Simulation summary

Q: What does DFT-HSE06 give for AgCdI₃ [Cc]?
A: The theoretical energy band gap is 2.93 eV.

Q: What does DD-r2SCANH with spin-orbit coupling give for CaZr(BO3)2 [R-3]?
A: The theoretical energy band gap is 8.02 eV.

Task: estimate the DFT-HSE06 result for PbPtSe2 [P-3m1].
Answer: theoretical energy band gap 0.00 eV

Q: What does DFT-HSE06 give for Y₄CdCl₁₂ [C2/m]?
A: The theoretical energy band gap is 1.13 eV.

Q: What does DFT-r2SCAN give for PtCdGe [F-43m]?
A: The theoretical energy band gap is 0.00 eV.

Q: What does DFT-HSE06 give for ZnSiO₃ ilmenite?
A: The theoretical energy band gap is 5.94 eV.

Q: What does DFT-r2SCAN give for CaNi₂Ge₂ [I4/mmm]?
A: The theoretical energy band gap is 0.00 eV.

Task: estimate the DFT-HSE06 result for La2AlRhO6 [R-3].
Answer: theoretical energy band gap 3.51 eV

In the lab, Ga2Se3 (Cc) shows a band gap of 2.04 eV (β, 77 K, indirect, electroabsorption).
Q: What does DFT-HSE06 give for beta-Ga2Se3 [Cc]?
A: The theoretical energy band gap is 2.10 eV.

Q: What does DFT-HSE06 give for CNCl [Pmmn]?
A: The theoretical energy band gap is 7.09 eV.

Q: What does DFT-HSE06 give for sodalite-type Sr₄Al₆O₁₂Te?
A: The theoretical energy band gap is 3.76 eV.

Q: What does DFT-HSE06 give for LiInPo₂ [I-42d]?
A: The theoretical energy band gap is 1.28 eV.